Within r2SCAN+rVV10, Ga₂CuTe₄ (space group P4̄2m) is found to have a L* (CIELAB colour) of 59, a CIELAB red-green coordinate a* of -4, a CIELAB b* of -7 and a CIELAB chroma C* of 8.